* orthorhombic ScPdGa [Pnma]: DFT (r2SCAN) cell volume per atom 17.3 A^3/atom
* ilmenite-type sodium manganese trichloride: Boltzmann equation in r2SCAN+U (remark: without scattering by spins) κ_L,max/κ_L,min (r2SCAN+U, 300 K) 1.28, lattice thermal conductivity κ_l along the lowest-conductivity direction, calculated with r²SCAN+U at 300 K 1.14 W/mK, average lattice thermal conductivity at 300 K from the Boltzmann transport equation with r2SCAN+U 1.35 W/mK
* triclinic HgIn₆Te₄(011) [P1̄]: r2SCAN+rVV10 surface energy 0.41 J m-2
* orthorhombic ScGaO₃ [Pnma]: DFT (r2SCAN) mass per unit volume 5.40 g/cm3, signed distance to the hull of all other phases (positive above) 56 meV/atom, E_coh per atom 5.99 eV per atom